First-principles data

When Au (Im-3m) is calculated with DFT-LDA, the density of states within about 0.2 eV of the Fermi energy is 0.279 states/eV per atom, the Fermi-surface average of vF is 14.13 10⁵ m/s, the C11 is 183.2 GPa, the C12 is 194.6 GPa and the C44 is 77.67 GPa.